Calculated properties

| compound | symmetry | case | theory | result |
|---|---|---|---|---|
| Zr₂Mg | I4/mmm, no. 139 | constrained to the Zr₂Cd lattice | r²SCAN+SOC | D(E) averaged from about 0.2 eV below to about 0.2 eV above E_F 0.908 states/eV per atom; average band velocity magnitude at E_F 3.094 10⁵ m/s |
| MoNi2Al | P4/mmm | - | BLYP | D(E) averaged from about 0.2 eV below to about 0.2 eV above E_F 0.899 states/eV per atom |
| HfCu₂ | P6/mmm, no. 191 | - | GGA-PBEsol | D(E) averaged from about 0.2 eV below to about 0.2 eV above E_F 0.480 states/eV per atom; average band velocity magnitude at E_F 4.526 10⁵ m/s |
| In5N3Sb2 | R-3m | on the lattice of In5N3As2 | rMS-RPBEl | D(E) averaged from about 0.2 eV below to about 0.2 eV above E_F 0.268 states/eV per atom |
| A15 V₃Au | - | +1.6% (110) biaxial strain, out-of-plane dimension fixed | r²SCAN | D(E) averaged from about 0.2 eV below to about 0.2 eV above E_F 1.649 states/eV per atom; strain energy per atom 10.04 meV atom⁻¹; mean in-plane stress σ_∥ (positive = tensile) 6.855 GPa |
| Ti₄AuC₂S | P6̄m2, no. 187 | constrained to the V₄AuC₂S lattice | r²SCAN+D3(BJ) | D(E) averaged from about 0.2 eV below to about 0.2 eV above E_F 0.588 states/eV per atom |
| Ru₄Al₃Sn | Pmmm, no. 47 | constrained to the Ru₄Al₃Ge lattice | GGA-PBEsol | D(E) averaged from about 0.2 eV below to about 0.2 eV above E_F 0.681 states/eV per atom |
| CaNi₂Si | P6₃/mmc, no. 194 | - | r²SCAN | D(E) averaged from about 0.2 eV below to about 0.2 eV above E_F 0.528 states/eV per atom |